Computed values

CoZn3 (I4/mmm, no. 139)
functional: derived from the RPA on formation and cohesion (on r2SCAN's orbitals)
formation energy of a compound per Zn atom by the RPA: 0.01 eV